DFT results

Formula	Case	Functional	Remark	Isotropic ⁶³Cu HFCC [MHz]
α-quartz silicon(IV) oxide	Cu$_{\mathrm{i}}$, charge +2, spin 1/2, about C1 symmetry, nucleus: Cu with 4 O at 1.89 to 2.26 Å, part of the defect and with the most spin	PBEsol on HSE06 geometries	transition-metal guests' couplings missed their lab check; much of the isotropic part may be the PAW potential's error; the orbital term is left out, and may be large	206